Simulation summary

[r2SCAN] monoclinic Bi1 Sb1 Se2 Te2 (C2/m), 2/2 superlattice: volume = 34.6 Å³/atom